Pr₁₁Ni₄In₉ (100) [Cmmm, no. 65], 2 In (out of Ni₂In₂) termination above 2 Pr, Pr, 2 Ni (out of Ni₂In₂) and 2 In | r2SCAN | change in distance of the outermost In atoms from the slab midplane on relaxation -0.23 Å